First-principles data

## Ba3ZrTa2O9 (space group P4/mmm), Cl substituting for O (site 2 of 4), 1 in 18
MS-PBEl results
substitution energy E_sub: 4.8 eV